{"compound": "Ru₃OsSi₄", "space_group": "Im-3m", "method": "DFT-PBEsol", "electrical resistivity of a square nanowire 8 nm wide at 300 K (with SOC) [μΩ·cm]": 26.2}
{"compound": "RhH₃", "space_group": "P4/nmm", "method": "DFT-r2SCAN", "calculated energy gap [eV]": 0.00}